Simulation summary

At the PET-OMat-S (machine-learned potential) level, Hg3Zn3SeS3Te2 in Cm shows a shear modulus (Hill average) of 18.42 GPa, a Young's modulus (Hill average) of 48.85 GPa, a highest zone-centre vibration of the computed cell of 279.4 cm⁻¹, an energy of mixing from Hg3Zn3Se4Te2 and Hg3Zn3S4Te2 in the Cm structure of 0.017 meV/atom, a Poisson's ratio (Hill average) of 0.326 and a longitudinal speed of sound in a polycrystal of 3.378 km/s. At the LDA level, a (001) slab of HfPtPd2 in Cmcm (6.9 Å film) (remark: doubtful: it includes the strain energy of another functional's geometry) shows a surface energy of 2.15 J/m2.